First-principles data

At the r2SCAN+rVV10 with HSE06 band edges level, Br incorporated on the Se sublattice (Br(Se)) in Ca2SiSe4 (Pnma, No. 62) (4c (0.41, 0.25, 0.25)) shows a number of unpaired electrons in the +1 charge state of 0.00, a number of unpaired electrons in the 0 charge state of 1 and a number of unpaired electrons in the -1 charge state of 0.00.

According to HSE06, a Na2Li2B2O5(110) slab (Cmcm, No. 63) (top layer a half-occupied layer of Na, then Na, from the bulk band edges) has an E_vac − E_CBM of -0.82 eV.

At the r2SCAN+rVV10 level, a rock-salt thorium monoarsenide(111) slab (top layer a half-occupied layer of Th, then As) shows a tensile surface stress τ averaged over in-plane directions of 0.3 N/m.

At the r2SCAN with HSE06 band edges level, Mg incorporated on the Na sublattice (Mg(Na)) in sodium metaphosphate (NaPO3) (P-1, No. 2) (2i site, fractional coordinates 0.26, 0.48, 0.01, growth regime where this defect forms most readily) (remark: further charges may be stable) shows a defect formation energy at the valence band maximum (q = +1) of -3.02 eV.

According to r2SCAN with HSE06 band edges, Li incorporated on the Sr sublattice (Li(Sr)) in Sr5Ga6O14 (P21/c, No. 14) (at (0.16, 0.09, 0.47) on a 4e lattice site) (remark: further charges may be stable) has a ZPL energy for electron capture by the 0 charge state of 3.41 eV, a lattice reorganization energy λ (e⁻ capture, initial q = 0) of 1.27 eV, a mean phonon energy Eph for capture of an electron by the 0 charge state of 50 meV, a lower limit of the Huang-Rhys parameter for electron capture at q = 0 of 25.4, a classical nonradiative multiphonon (NMP) barrier for electron capture in charge state 0 of 0.90 eV and an emission peak energy for radiative electron capture in charge state 0 of 2.14 eV.

At the r2SCAN with HSE06 band edges level, a native Y interstitial (Y(i)) in Y3Cu3Sb4 (I-43d, No. 220) (defect formation energy minimized over growth conditions) shows a defect formation energy at the valence band maximum (q = +3) of 4.78 eV and a defect formation energy at the valence band maximum (q = +2) of 5.19 eV.

At the r2SCAN level, a NaAgF4(001) slab (I4/mcm, No. 140) (top layer a half-occupied layer of Ag, then 2 F) shows a calculated band gap at the surface of 1.65 eV.

According to DD-RSH-CAM, F on S's site in 3R β-CuSCN (R3m) (remark: further charges may be stable) has an acceptor ionization energy (0/-) of 2.77 eV and a (0/-) thermodynamic transition level below the conduction band edge of 1.93 eV.